Calculated properties

When a neutral Fe vacancy in FeGaAl (I4mm) (27-atom cell) is calculated with HSE06, the computed widest gap near the Fermi level is 0.468 eV and the computed gap between filled and empty levels is 0.139 eV.